With HSE06 on r2SCAN geometries, we obtain for a Ga atom (bonded to 4 O at 1.81 to 1.88 Å) (the lower in coupling of 2 such) in a-In-Ga-O (cation ratio In:Ga = 1:5) (defect-free, quenched sample 2) (remark: such values missed their lab check; a learned potential made the glass) a quadrupole coupling C_Q of ⁷¹Ga of -19.0 MHz.
Calculations on a substitutional manganese impurity at the lanthanum site in hexagonal La2O3 (space group P-3m1) (net spin 3 μB at charge +1 and 4 μB at charge 0, in a metastable form at charge 0) with HISS (remark: one charge is never the lowest (negative U); such barriers missed their lab check, and real ones can be far lower) yield a Marcus capture barrier (electron capture at charge +1) of 0.86 eV.
Calculations on the gas-phase oxidative addition Rh(C2H4)(acac) + SiH2Cl2 → Rh(SiH2Cl)(C2H4)(acac)Cl (acac: acetylacetonate) with ωB97M-V//ωB97X-D3(BJ) yield a Eckart tunneling factor at the highest transition state (100 °C) of 1, a Eckart tunneling factor at the highest transition state (200 °C) of 1, a Eckart tunneling factor at the highest transition state (300 °C) of 1 and a Eckart tunneling factor at the highest transition state (400 °C) of 1.
Calculations on a substitutional lanthanum impurity at the germanium site in tetragonal GeSi3 (space group P-4m2) (an ordered alloy) with G₀W₀@r2SCAN + r2SCAN relaxation energies (remark: less sure for a partly filled d or f shell; a charge may not be stable; not converged with the cell's size; not checked against measurements) yield a transition level above valence band (+1/0) of 0.52 eV and a transition level above valence band (0/-1) of 0.54 eV.
With DFT (LDA), we obtain for P21/c ZrO2 with 3.12% of the cations replaced by Si (stress-free, one quasi-random Zr31SiO64 cell) (remark: not checked against measurements) a mean optical permittivity of 5.25.
Calculations on fluorine hopping between interstitial positions in orthorhombic Si2Ti (space group Fddd) (with a the shortest axis and c the longest, in the fastest direction, along [100], under 1 bar of F2, as if the solution stayed dilute and no compound formed) with PBEsol + harmonic transition-state theory on rescaled r2SCAN geometries and vibrations (remark: not checked against measurements) yield a log10 of the permeability in atoms/(m s) (100 °C) of 12.3, a log10 of the permeability in atoms/(m s) (400 °C) of 14.8 and a log10 of the permeability in atoms/(m s) (800 °C) of 16.2.
Calculations on an O atom (bonded to 1 Ga and 3 Zn; 3.40 Å from the defect) at interstitial H (charge +1; as a hydroxyl; nearest metals Zn at 2.4 Å, In at 2.7 Å, In at 2.7 Å, In at 2.7 Å and Ga at 3.4 Å) in a-In–Ga–Zn–O with cation ratio In:Ga:Zn = 3:1:2 with DFT-r2SCAN (remark: not checked against measurements; a learned potential made the glass; without the cell's charged background, about 0.2 eV higher per unit of positive charge; with the core hole its sign may differ) yield an initial-state O 1s binding-energy shift (relative to its element's mean in the defect-free film) of 0.56 eV and an initial-state O 1s binding-energy shift (relative to the same atom without the defect) of 0.03 eV.
With DFT-PBEsol, we obtain for strontium-doped ZrO2 in the polar Pca2_1 phase, Sr on 3.12% of cation sites with compensating V_O on 1.56% of O sites ((111) film at 0% biaxial strain, one quasi-random Zr31SrO63 cell, uniform polarization reversal through the tetragonal structure) (remark: the same calculation in r2SCAN+rVV10 missed its lab check; real films switch at far lower fields) an intrinsic coercive field from the path's steepest slope (forward) of 8.1 MV/cm and an intrinsic coercive field from the path's steepest slope (backward) of 5.0 MV/cm.
With DD-r2SCAN, we obtain for a substitutional osmium impurity at the zirconium site in monoclinic O2Zr (space group P21/c) (net spin 0 μB at charge -2 and 1 μB at charge -3, in a metastable form at charge -2) (remark: a lower electronic state was found; one charge is never the lowest (negative U); one vibration describes it poorly; such values missed their lab check) a Huang Rhys factor (charge -2, from the geometry of charge -3) of 89, an effective phonon energy (charge -2, along the -2/-3 configuration coordinate) of 21 meV and an effective phonon energy (charge -3, along the -2/-3 configuration coordinate) of 21 meV.
With r2SCAN+rVV10 on rescaled r2SCAN geometries, we obtain for oxygen hopping between interstitial positions in cubic W (space group Im-3m) (remark: the same calculation in r2SCAN missed its lab check on diffusivities) a migration barrier for diffusion in three dimensions (without zero-point energy) of 0.15 eV and a migration barrier for diffusion in three dimensions (with zero-point energy from r2SCAN) of 0.11 eV.
With HISS, we obtain for a Si dangling bond (backed by three Si, a centre of the Pb family) near the interface of Si2N2O/Si(001) interface (0.8 Å into the Si from interface 1, total charge 0, reaction: Si-H + H2O → Si-OH + H2) (remark: one path at one site in one model; the bonds that change differ from those named; not checked against measurements) an energy of the initial state relative to the neutral passivated site alone and H2O in the gas of 0.14 eV, an energy of the transition state relative to the neutral passivated site alone and H2O in the gas of 2.41 eV and an energy of the final state relative to the neutral passivated site alone and H2O in the gas of 0.01 eV.
With PBEsol on r2SCAN geometries, we obtain for slip by 1/2[1-10] on (111) in C (space group Fd-3m) (in the shuffle set, with 2×10²⁰ free electrons per cm³) (remark: not checked against measurements) a unstable stacking fault energy (relaxed only along the normal) of 9398 mJ/m².
Calculations on S on O's site in alpha-Al2O3 (space group R-3c) (net spin 1 μB at charge +1 and 0 μB at charge 0) with DD-r2SCAN (remark: one charge is never the lowest (negative U); such values missed their lab check) yield an emission width at 0 K (electron capture at charge +1) of 0.76 eV and an emission width at 0 K (hole capture at charge 0) of 0.72 eV.
Calculations on gaseous Mn(EtCp) (name: (ethylcyclopentadienyl)manganese) with binary-encounter-Bethe (BEB) theory on Hartree-Fock orbitals with an ωB97M-V threshold (remark: not checked against measurements; Hartree-Fock's electronic state may differ from DFT's) yield an electron-impact ionization rate coefficient (Maxwellian electrons, kT = 2 eV) of 1.7e-15 m³/s, an electron-impact ionization rate coefficient (Maxwellian electrons, kT = 3 eV) of 8.2e-15 m³/s, an electron-impact ionization rate coefficient (Maxwellian electrons, kT = 5 eV) of 3.7e-14 m³/s and an electron-impact ionization rate coefficient (Maxwellian electrons, kT = 10 eV) of 1.5e-13 m³/s.
With DFT-PBEsol, we obtain for the band of the antisymmetric Si-H stretch of SiH3 bonded to Si (one mode per cell) at the reacting site after the step SiH4(g) → SiH3* + H* (at the two atoms of one dimer (bare Si and bare Si)) on clean Si0.5Ge0.5(001)-2×1 (2.5 nm² cell) (remark: the product may have lower forms) a mean length of the stretching bonds of 1.499 Å.
With r2SCAN+rVV10, we obtain for (Nb, N) co-substituted perovskite SrTiO3 (1 Nb on Ti sites and 1 N on O sites per 4 formula units) (lowest arrangement found, stress-free, space group P4, pseudocubic axes a ≤ b ≤ c) (remark: not checked against measurements; functionals disagree on whether it's polar; omits the quantum motion that keeps real SrTiO3 non-polar; includes local shifts around the defects) a mean polar displacement of Ti along a of 0.000 Å, a mean polar displacement of Ti along b of 0.000 Å and a mean polar displacement of Ti along c of 0.124 Å.
With DFT-HSE06, we obtain for a substitutional aluminum impurity at the zirconium site in monoclinic HfO4Zr (space group Pc) (polar orthorhombic phase, Hf and Zr in alternate (001) planes, charge +1, spin 1, about C1 symmetry, nucleus: O with 2 Hf at 2.02 to 2.21 Å and 1 Zr at 2.15 Å, 2.65 Å from the atom with the most spin) (remark: a lower, rearranged state exists) an isotropic ¹⁷O hyperfine coupling a of -4.77 MHz, an axial ¹⁷O hyperfine coupling b (A∥ = a + 2b) of -5.08 MHz, a quadrupole coupling eQVzz/h of ¹⁷O of 1.85 MHz, a field-gradient asymmetry η of 0.59, a net spin on the atom (in its Voronoi cell) of 0.058 electrons and a net s spin on the atom (in its PAW sphere) of 0.002 electrons.
With r2SCAN+rVV10, we obtain for the etch step *HfF + HF(g) → *HfF-F + H (on 1 O) (HF splitting its H-F bond; once the site has reacted with 1 HF) on clean (-111)-oriented slab of monoclinic HfO2 (1.31 nm² cell) (remark: not checked against measurements) an adsorption energy before reaction (negative if bound) of -1.29 eV and a reaction energy (from the separated reactants to the product) of -1.54 eV.
With PBEsol ΔSCF on r2SCAN+rVV10 geometries, we obtain for an F atom (bonded to P of the surface) of reacted XeF2 (split into Xe (with no bond to the surface), F (on P) and F (on In)) on bare (110) face of InP (coverage 0.68 per nm²) (remark: its lab check passed, but had no case like this; other products may be lower) a core-level F 1s binding energy (from the vacuum level of the adsorbate-free surface, calibrated to one measured line) of 690.70 eV.
Calculations on the reaction Mo(CO)6 → Mo(CO)5* + CO* at a full inhibitor layer of C6H6 (bound by C6H6 → C6H5* + ½ H2; 2.6 per nm²) on bare Mo(110) surface (1.54 nm² cell, gas at 10 Pa) with transition-state theory on r2SCAN+rVV10 (remark: not checked against measurements; from a constrained structure, not a true saddle; the inhibitors move aside, over an unknown barrier; the rate leaves out the wait in a deeper state, so may be far too fast; the top may be a constrained point on the way into the layer; with estimated vibrations) yield a log10 of the prefactor of the reaction from the adsorbed state in s⁻¹ (250 °C) of 10.8 and a log10 of the rate constant of the reaction from the adsorbed state in s⁻¹ (250 °C) of 3.6.
With DD-PBE0 on r2SCAN+rVV10 geometries, we obtain for MgO:Be (rock salt, 4 Be_Mg in 16 f.u.) (one quasi-random cell, (001) film at -1% biaxial strain, space group P1) (remark: not checked against measurements) a calculated band gap of 8.00 eV.
Calculations on the gas-phase reaction Be(NMe2)2 → BeH(NMe2) + MeN=CH2 with PBE0-D3(BJ) (remark: not checked against measurements) yield a reaction enthalpy at 298 K of 196.6 kJ/mol and a reaction entropy at 298 K and 1 bar of 171 J/(mol K).
With rev-vdW-DF2//r2SCAN+rVV10, we obtain for a full inhibitor layer of butylphosphonic acid (bound by BuPO3H2 → PC4H10O3* + H*) on wurtzite CoO(0001) with 5.7 bridging OH per nm² (a model of cobalt's native oxide) (1.40 nm² cell, 2.8 molecules per nm²) (remark: r2SCAN+rVV10 missed its lab check on layers' densities and losses; some protons have moved; this method nearly closes the oxide's gap) a mean reaction energy per molecule of -2.78 eV.
Calculations on an O atom (bonded to 3 In and 1 Zn; 2.39 Å from the defect) at an O vacancy holding two H (charge 0; as two H on metals; the missing O was bonded to 4 In; nearest metals In at 1.9 Å, In at 2.4 Å, In at 2.6 Å, In at 3.5 Å and In at 3.6 Å) in a-In–Ga–Zn–O with cation ratio In:Ga:Zn = 2:1:1 with DFT-r2SCAN (remark: such values missed their lab check; a learned potential made the glass; includes a lasting rearrangement of the glass) yield a quadrupole coupling C_Q of ¹⁷O of -0.98 MHz and a field-gradient asymmetry η of 0.68.